{"compound": "Mn_5/Si(100)-p(2×2), clean, asymmetric dimers", "system": "most stable cluster geometry obtained, surface reaction not included", "method": "r2SCAN+rVV10", "remark": "this method missed its lab check; an atom lies within the surface; includes a change of depth between the clusters; the flat form isn't level", "reaction energy for dissociation into adsorbed fragments of 3 and 2 atoms [eV]": 0.56}